First-principles data

* MgRh2 (space group #194): r²SCAN lattice parameter along the a axis 5.100 angstrom, length of lattice vector c 8.361 angstrom, crystal density 8.115 g/cm³, average nearest-neighbor distance 2.657 angstrom, shortest interatomic distance 2.478 angstrom
* Pt2Co3Ni2Al7 (space group #10): PBEsol net spin moment 0.12 μB/atom
* HgZn5S4Se2 (space group #1), neutral Hg_{S} (site 1 of 4), 24-atom host supercell, chemical potentials taken from the elemental phases: MACE-MPA-0 (machine-learned potential) E_f 3.32 eV
* (110)-oriented HfIrSn surface (space group #216), 11.1 Å slab: r2SCAN+SOC mean density of states in a window of roughly ±0.2 eV centred on EF 0.818 states/eV per atom
* nickel pyrophosphate (space group #12): HSE06 (remark: not the ground state) computed band-gap energy 4.96 eV
* (001)-oriented Pd2In surface (space group #62), 4.1 Å slab: HSE06 (remark: doubtful: it includes the strain energy of another functional's geometry) surface formation energy 1.30 J/m^2
* ZrMnZn4 (space group #216), neutral Mn_{Zn}, 24 atoms/cell: HSE06 mean density of states in a window of roughly ±0.4 eV centred on EF 0.411 states/eV per atom, spin polarization P close to the Fermi level -57.05 %, net spin magnetization integrated over the cell 9.476 Bohr magnetons, maximum spin magnetic moment on a single atom 4.029 Bohr magnetons
* Y2Pd2Cu3 (space group C2/m), (100) surface, 13.3 Å film: LDA computed band-gap energy 0.00 eV
* KTlCl2 (space group R3m): r²SCAN computed smallest direct gap 4.387 eV
* FeNiCu2 (space group P4mm), (110) surface, 5.3 Å film: r²SCAN surface formation energy 2.01 J/m^2
* GaAlIn3BP6 (space group #8): PBEsol (remark: doubtful: the cell and its end members may not have kept one structure) formation energy referenced to the Cm phases of GaAl4BP6 and GaIn4BP6 -15.85 meV per atom
* (0001)-oriented MnFe4 surface (space group #166), 12.1 Å slab: r²SCAN vacuum work function 3.77 eV
* zirconium disulfide, substitutional vanadium on the Zr site in a sheet, V doping level: 11.1%: HSE06 (remark: doubtful) ionization energy 6.91 eV
* V4AuC2S (space group #187), Fe_{V} (site 2 of 2), site fraction 1/16: r²SCAN lattice parameter along the a axis 3.033 angstrom, length of lattice vector c 11.78 angstrom, average of the 3 shortest interatomic distances from the doping site 1.908 angstrom, volume change per atom -0.630 %
* (110)-oriented ScZr3Cu4 surface (space group #123), 9.1 Å slab: r2SCAN+SOC (remark: doubtful: it includes the strain energy of another functional's geometry) surface formation energy 1.55 J/m^2
* (100)-oriented Ba6Au2Al surface (space group #69), 8.5 Å slab: HSE06 (remark: doubtful: it includes the strain energy of another functional's geometry) surface formation energy 0.37 J/m^2
* MoBiF6 (space group #148), neutral Mo_{Bi}, 32-atom host supercell, chemical potentials taken from the elemental phases: MS-B86bl (remark: doubtful: it includes the strain energy of another functional's geometry) E_f 0.32 eV
* MgAg2GaF7 weberite, O_{F} (next to 1 Ga), site fraction 1/28: HSE06 substitution energy 3.12 eV
* La2Cd2PSbO2 (space group #99), N_{O}, site fraction 1/8: r²SCAN lattice parameter along the a axis 4.258 angstrom, length of lattice vector c 9.639 angstrom, average of the 4 shortest interatomic distances from the doping site 2.361 angstrom, volume change per atom 1.526 %
* Ti4AlSnC2 (space group #187), neutral V_{Al}, 32-atom host supercell, chemical potentials taken from the elemental phases: r²SCAN E_f 3.01 eV
* iron tetraboride (space group #58), Cu_{Fe}, site fraction 1/8: optB88-vdW (remark: doubtful: it includes the strain energy of another functional's geometry) substitution energy 3.17 eV
* Sn6Si3Ge (space group #8): r²SCAN ΔEf 0.11 eV/atom
* Mg5Ni (space group P4/mmm), (110) surface, 6.6 Å film: optB88-vdW (remark: doubtful) mean density of states in a window of roughly ±0.2 eV centred on EF 0.527 states/eV per atom
* Hf3Zr2C2N3 (space group #12), Bi_{Hf} (next to 3 C and 3 N), site fraction 1/9: PBEsol mean density of states in a window of roughly ±0.4 eV centred on EF 0.229 states/eV per atom
* (100)-oriented VBiO3 surface (space group #62), 5.6 Å slab: r2SCAN+rVV10 net spin moment 0.20 μB/atom
* RbK3ZnP2 (space group #160): PET-MAD-S 1.6 (machine-learned potential) ΔEf -0.53 eV/atom
* (001)-oriented MoPt2 surface (space group #71), 8.3 Å slab: PBEsol surface formation energy 2.64 J/m^2
* Ge4Se3Te (space group #31), Sb_{Te}, site fraction 1/4: HSE06 computed largest eigenvalue gap in the neighborhood of the Fermi level 0.720 eV, computed HOMO-LUMO gap 0.000 eV
* AgMnBr3 (space group #12): HSE06 lattice parameter along the a axis 7.048 angstrom, b 12.23 angstrom, length of lattice vector c 7.159 angstrom, crystal density 4.668 g/cm³, average nearest-neighbor distance 2.646 angstrom, β (conventional cell) 111.8 °
* Nb4AlC2As (space group #187), neutral As_{Nb} (site 2 of 2), 32-atom host supercell, chemical potentials taken from the elemental phases: SG4 E_f 4.31 eV
* Hf3S4Se2 (space group #157): r2SCAN+D3(BJ)+SOC orientationally averaged effective hole mass (harmonic average) 0.339 m_0
* (110)-oriented Au5CuBi4 surface (space group #79), 18.2 Å slab: MACE-MPA-0 (machine-learned potential) surface formation energy 0.32 J/m^2